First-principles data

Calculations on the In₃Sc₂(100) surface in P4/m, #83 (3.5 Å slab) with HISS (remark: doubtful) yield a DOS within ~0.2 eV of E_F of 0.734 states/eV per atom.
With PBEsol, we obtain for the HgSbAs(112̄0) surface in P3m1, #156 (21.8 Å slab) a DOS within ~0.2 eV of E_F of 0.274 states/eV per atom.
Calculations on the Al₂ZnW(100) surface in I4̄m2, #119 (5.5 Å slab) with HSE06 yield a DOS within ~0.2 eV of E_F of 0.460 states/eV per atom.
Calculations on the MnP-type iron monoarsenide(001) surface (8.9 Å slab) with r2SCAN (remark: not the ground state) yield a DOS within ~0.2 eV of E_F of 0.579 states/eV per atom, a spin polarization near E_F of -23.56 % and a largest on-site spin moment of 2.488 μ_B.
Calculations on the Ni₂CoRu(101̄0) surface in R3̄m, #166 (5.1 Å slab) with r2SCAN yield a DOS within ~0.2 eV of E_F of 1.257 states/eV per atom, a spin polarization near E_F of -36.43 % and a largest on-site spin moment of 2.086 μ_B.
Calculations on the InAg₂Au₆(010) surface in C2/m, #12 (6.3 Å slab) with HSE06 yield a DOS within ~0.2 eV of E_F of 0.291 states/eV per atom.
Calculations on the NiPdCaP₂(100) surface in I4̄m2, #119 (8.0 Å slab) with HISS yield a DOS within ~0.2 eV of E_F of 0.285 states/eV per atom.
Calculations on the Ag₃Au₂(010) surface in Immm, #71 (8.2 Å slab) with r2SCAN (remark: doubtful) yield a DOS within ~0.2 eV of E_F of 0.245 states/eV per atom.
Calculations on the In₂Ba₃Ge₂(100) surface in Immm, #71 (6.7 Å slab) with WC yield a DOS within ~0.2 eV of E_F of 0.676 states/eV per atom.
Calculations on a film, in (101̄1) orientation, of AuRh₂Y₄ (approximately 12 Å thick, indexed in the ordered unit cell, with La on the outermost Y sites) with r2SCAN yield a DOS within ~0.2 eV of E_F of 0.745 states/eV per atom.
With PBEsol, we obtain for the (110) surface of LaCoPdP2 in P4/nmm (4.1 Å film) a DOS within ~0.2 eV of E_F of 0.476 states/eV per atom.
Calculations on the VNbN₂(100) surface in Imm2, #44 (4.3 Å slab) with PBEsol yield a DOS within ~0.2 eV of E_F of 0.846 states/eV per atom.
With optB88-vdW, we obtain for Ag₃Pd₅ in Fmmm, #69 a DOS within ~0.2 eV of E_F of 0.759 states/eV per atom.
With r2SCAN+rVV10, we obtain for the Rh₃Mn₂Mg(110) surface in P4/mmm, #123 (8.5 Å slab) a DOS within ~0.2 eV of E_F of 0.949 states/eV per atom, a spin polarization near E_F of 36.74 % and a largest on-site spin moment of 4.150 μ_B.
With LDA, we obtain for the CuNiScMg(110) surface in F4̄3m, #216 (8.8 Å slab) a DOS within ~0.2 eV of E_F of 0.687 states/eV per atom.
Calculations on the (010) surface of Pt5Cu in Cmmm (17.4 Å film) with WC yield a DOS within ~0.2 eV of E_F of 1.136 states/eV per atom.
With r2SCAN+SOC, we obtain for Zn₇Ir₃ in C2/m, #12 a DOS within ~0.2 eV of E_F of 0.275 states/eV per atom.
Calculations on CuCeOTe in P4/nmm, #129 with LDA yield a DOS within ~0.2 eV of E_F of 1.877 states/eV per atom, a spin polarization near E_F of 96.26 % and a largest on-site spin moment of 0.900 μ_B.
Calculations on ZnAg₂La₆ in P3̄m1, #164 with PBEsol yield a DOS within ~0.2 eV of E_F of 1.147 states/eV per atom, a VRH shear modulus G of 13.73 GPa, a Young's modulus E in the Hill approximation of 37.21 GPa, a C11 of 64.61 GPa, a C12 of 42.04 GPa and a C13 of 24.85 GPa.
Calculations on Ga₅NAs₄ in Imm2, #44 with BEEF-vdW yield a DOS within ~0.2 eV of E_F of 0.017 states/eV per atom.
With HSE06, we obtain for the In₄CuY₅(110) surface in P4/mmm, #123 (7.4 Å slab) a DOS within ~0.2 eV of E_F of 0.592 states/eV per atom.
With HSE06, we obtain for the Al₃ZnCa₃Ge₂(101̄0) surface in P6̄2m, #189 (6.0 Å slab) a DOS within ~0.2 eV of E_F of 0.632 states/eV per atom.
Calculations on the (11-20) surface of C40 NbSi2 in P6422 (4.0 Å film) with PBEsol yield a DOS within ~0.2 eV of E_F of 0.608 states/eV per atom.
Calculations on the BiZrY(100) surface in I4/mmm, #139 (6.4 Å slab) with HSE03+SOC (remark: doubtful) yield a DOS within ~0.2 eV of E_F of 1.177 states/eV per atom.